crystal & space group & case & method & result \\
\hline
LaCu2In & Fm-3m & -4.5% uniaxial strain along [111] & DFT (r2SCAN) & electronic density of states near the Fermi level (within about 0.2 eV) 0.378 states/eV per atom; ⟨v$_{F}$⟩ 5.347 10⁵ m/s; ΔE vs. the undeformed cell 10.75 meV/atom; σ (uniaxial, tension positive) -4.332 GPa \\
fergusonite YNbO4 & C2/c & -1.6% uniaxial strain along [100] & DFT (PBEsol) & ΔE vs. the undeformed cell 1.701 meV/atom; σ (uniaxial, tension positive) -2.821 GPa \\